Simulation summary

Task: estimate the ωB97X-D3(BJ) result for gaseous 4-FC6H4NH2⁺ (doublet, cation of: 4-fluoroaniline).
Answer: net Hirshfeld charge on the NH2 fragment 0.34 e, lowest Hirshfeld net atomic charge for carbon with no bonded hydrogen neighbour 0.11 e, highest Hirshfeld charge among C atoms not bonded to H 0.16 e, sum of Hirshfeld atomic charges within each CH group 0.10 e, Hirshfeld partial charge on fluorine -0.01 e and Hirshfeld group spin population ρ_spin(NH2) 0.29